GAM run on BaSrAgBi (No. 216), pressurized to 4 GPa finished: calculated band-gap energy = 0.00 eV
MACE-MPA-0 (machine-learned potential) run on CsLiMgS2 (C2/m) finished: Voigt–Reuss–Hill shear modulus = 16.00 GPa, E_Hill = 39.04 GPa, polycrystalline Poisson's ratio ν (Hill average) = 0.220, longitudinal sound speed in the polycrystalline material = 3.930 km s⁻¹, transverse sound velocity vt of the polycrystalline aggregate = 2.355 km s⁻¹, θD from the mean sound velocity = 260.9 K
PBEsol+SOC run on BaLaCoSe4 (No. 107) finished: electronic DOS in a window of about ±0.2 eV centered on the Fermi energy = 0.526 states/eV per atom
DFT-PBEsol run on AgCu2VSe4 (No. 111) finished: formation enthalpy = -0.41 eV per atom